interstitial O in amorphous InGaZnO4 (cooled at 270 K/ps) / DD-PBE0 (remark: a learned potential made the glass; not checked against measurements, and a related check on crystals missed) / spread (1σ) of the 0/-2 defect transition level over sites 0.15 eV / standard deviation over sites of the (0/-2) transition level above the valence band maximum 0.20 eV